First-principles data

compound; symmetry; method; remark; lowest q = 0 optical phonon frequency ν_opt (minus sign if imaginary) [cm-1]
CrPt4RhP; #123; r²SCAN; doubtful: the result may have an error that comes from the set-up or the analysis; -139.4
YRhH6; #166; SevenNet-0 (machine-learned potential); -; -80.33